DFT results

optB88-vdW//r2SCAN+rVV10 run on amorphous HfO2 with 6.7 OH/nm², reaction [C6H6N]* + ZrCl4 → Cl* + [C6H6N]ZrCl3 at a full inhibitor layer of aniline (bound by aniline + OH* → C6H6N* + H2O; 4.2 per nm²), surface cell area 1.19 nm² (remark: not checked against measurements; one patch of a glass that a learned potential made) finished: transition-state energy (relative to the separated reactants) = 0.53 eV, activation barrier (from the adsorbed state) = 1.22 eV, reaction energy (from the separated reactants to the adsorbed products) = -0.96 eV, reaction energy (from the separated reactants to the separated products) = 0.15 eV
r2SCAN+rVV10 run on amorphous SiO2 with 4.1 OH/nm², reaction O-H* + GaCl3 → O-GaCl2* + HCl at a full inhibitor layer of (dimethylamino)trimethylsilane (bound by SiMe3(NMe2) + H* → SiC3H9* + C2H7N; 2.8 per nm²), surface cell area 1.45 nm² (remark: not checked against measurements; includes a rearrangement of the surface; one patch of a glass that a learned potential made; the slab has a lower form) finished: transition-state energy (relative to the separated reactants) = 0.11 eV, activation barrier (from the adsorbed state) = 0.80 eV, shift of the transition-state energy by the inhibitor (inhibited less uninhibited surface, each at its best site) = 0.69 eV, reaction energy (from the separated reactants to the adsorbed products) = -0.02 eV, reaction energy (from the separated reactants to the separated products) = -0.14 eV
rev-vdW-DF2//r2SCAN+rVV10 run on clean (0001) surface of ruthenium, reaction Ir(acac)3 → Ir(acac)2* + acac* (Ir(acac)3 = tris(acetylacetonato)iridium), surface cell area 1.57 nm² (remark: r2SCAN+rVV10 missed its lab check on barriers) finished: transition-state energy (relative to the separated reactants) = -2.21 eV
rev-vdW-DF2//r2SCAN+rVV10 run on bare TiN(100), reaction RuCpEt(CO)2 → Ru(C5H5)(CO)2* + Et* (RuCpEt(CO)2 = dicarbonyl(cyclopentadienyl)(ethyl)ruthenium) at a full inhibitor layer of aniline (bound by aniline → C6H6N* + ½ H2; 4.5 per nm²), less one molecule per cell,, 1.78 nm² cell (remark: not checked against measurements) finished: transition-state energy (relative to the separated reactants) = 0.83 eV, activation barrier (from the adsorbed state) = 1.40 eV, shift of the transition-state energy by the inhibitor (inhibited less uninhibited surface, each at its best site) = 0.88 eV, reaction energy (from the separated reactants to the adsorbed products) = 0.49 eV